DFT results

a tetragonal LaBi3(100) slab (I4/mmm, #139) (d_slab = 4.7 Å) was studied in HSE06, where its electronic DOS in a window of about ±0.2 eV centered on the Fermi energy equals 0.523 states/eV per atom.